Computed values

Fe_Ti at the 180° (110) domain wall in tetragonal PbTiO3, a and b fixed to the SrTiO3 lattice, q = -1, defect site (0.5, 0.5, 0.5) in the paraelectric reference cell, 91 Å² of wall per defect by r2SCAN on r2SCAN+rVV10 geometries (remark: not checked against measurements) -> domain-wall motion barrier without the defect, for the same wall area 0.353 eV
O vacancy at the 180° domain wall on (010) in polar orthorhombic (Pca2₁) HfO2, tetragonal mode preserved across the wall, polar layers in registry, charge state +1, defect at (0.25, 0.25, 0.25) in the nonpolar parent cell, 4-fold coordinated O site, one defect per 53 Å² of wall, wall motion with O remaining inside its cation tetrahedron by LDA on r2SCAN+rVV10 geometries (remark: not checked against measurements; may be far too low, as this method favours a form midway through the step) -> domain-wall motion barrier without the defect, for the same wall area 0.191 eV
Mg_Ti at the 180° (100) domain wall in tetragonal BaTiO3, film lattice parameters a and b pinned to SrTiO3, defect charge -2, on site (0.5, 0.5, 0.5) of the non-polar prototype cell, one defect in every 65 Å² of wall plane, wall held planar throughout its motion by PBEsol on r2SCAN+rVV10 geometries (remark: not checked against measurements) -> domain-wall motion barrier without the defect, for the same wall area 0.335 eV